At the r2SCAN level, MoNi (P2$_1$/m, #11) shows a λ$_{dip}$ (reflectance) of 470 nm and a reflectivity at the bottom of the spectral dip of 60 %.

At the r2SCAN level, BaGa$_3$Ge (I4mm, #107) shows a λ$_{dip}$ (reflectance) of 720 nm and a reflectivity at the bottom of the spectral dip of 56 %.

According to r2SCAN, La$_3$Pd$_{20}$Ge$_6$ (Fm-3m, #225) has a λ$_{dip}$ (reflectance) of 500 nm and a reflectivity at the bottom of the spectral dip of 42 %.

According to r2SCAN, RhCu$_3$ (Pm-3m, #221) has a λ$_{dip}$ (reflectance) of 440 nm and a reflectivity at the bottom of the spectral dip of 54 %.

At the r2SCAN level, BaRuAl$_4$ (Pmma, #51) shows a λ$_{dip}$ (reflectance) of 720 nm and a reflectivity at the bottom of the spectral dip of 42 %.

According to r2SCAN, YIrZn$_{11}$ (C2/m, #12) has a λ$_{dip}$ (reflectance) of 470 nm and a reflectivity at the bottom of the spectral dip of 53 %.

According to r2SCAN, Au$_2$RhIn (I-4m2, #119) has a λ$_{dip}$ (reflectance) of 450 nm and a reflectivity at the bottom of the spectral dip of 45 %.

According to r2SCAN, LaZn$_4$Ga$_3$ (P4/mmm, #123) has a λ$_{dip}$ (reflectance) of 740 nm and a reflectivity at the bottom of the spectral dip of 46 %.

At the r2SCAN level, CaMg$_2$Pt$_2$ (I4/mmm, #139) shows a λ$_{dip}$ (reflectance) of 640 nm and a reflectivity at the bottom of the spectral dip of 46 %.

According to r2SCAN, Mg4Pt2GaSi (P-6m2) has a λ$_{dip}$ (reflectance) of 690 nm and a reflectivity at the bottom of the spectral dip of 50 %.

At the r2SCAN level, Rh$_2$Bi$_3$ (R-3c, #167) shows a λ$_{dip}$ (reflectance) of 490 nm and a reflectivity at the bottom of the spectral dip of 52 %.

At the r2SCAN level, MgAlGe (Pnma, #62) shows a λ$_{dip}$ (reflectance) of 610 nm and a reflectivity at the bottom of the spectral dip of 56 %.

According to r2SCAN, La$_2$Bi$_2$OS$_4$F (P-4m2, #115) has a λ$_{dip}$ (reflectance) of 660 nm and a reflectivity at the bottom of the spectral dip of 17 %.

At the r2SCAN level, Sr$_3$Rh$_2$Cu (R-3c, #167) shows a λ$_{dip}$ (reflectance) of 410 nm and a reflectivity at the bottom of the spectral dip of 40 %.

According to r2SCAN, SrNiPdSn$_2$ (I-4m2, #119) has a λ$_{dip}$ (reflectance) of 650 nm and a reflectivity at the bottom of the spectral dip of 40 %.

According to r2SCAN, Ti$_4$Sn$_2$CN (P-3m1, #164) has a λ$_{dip}$ (reflectance) of 390 nm and a reflectivity at the bottom of the spectral dip of 42 %.